{"formula": "zircon-type ZrSiO4", "case": "complex formed by the O vacancy and Al replacing Si, charge +1, atom: Al with 4 O at 1.71 to 1.97 Å, part of the defect", "xc": "HSE06 ΔSCF on r2SCAN geometries", "remark": "such values missed their lab check, which had only other elements", "Al 2p core-level binding energy shift relative to substitutional Al on the Si site in charge state -1 [eV]": 1.39}